First-principles data

Ru2SnGe (space group P4/mmm) by r²SCAN → volume-normalized absorption cross section of a small nanosphere in water (400–700 nm) 14 μm²/μm³, volume-normalized absorption cross section of a small nanosphere in water (700–1350 nm) 7.0 μm²/μm³
La3Au2Si3 (space group Cmcm) by r²SCAN → N(EF) 0.80 per eV per atom